DFT results

BiCmBr6 [C2] | r2SCAN+rVV10 | sizes of spin moments (with spin-orbit coupling, Cm): 6.58 μB | net spin moment (with spin-orbit coupling): 6.84 μB per formula unit
ZnGaON [Pmc21] | r2SCAN | electron density of states mass: 0.19 m_e | effective density of conduction states at 300 K: 2e+18 per cm³ | distance to the next conduction band: 3.30 eV | hole mass: 1.4 m_e | hole density of states mass: 2.0 m_e | effective density of valence states at 300 K: 6.9e+19 per cm³
SrZnSn [P63/mmc] | r2SCAN | permittivity at 633 nm (ε1): 3.2 | permittivity at 633 nm (ε2): 30
CaRhSn [P4/nmm] | r2SCAN | mean Bader charge (Ca): 1.36 e | mean Bader charge (Rh): -0.90 e | mean Bader charge (Sn): -0.46 e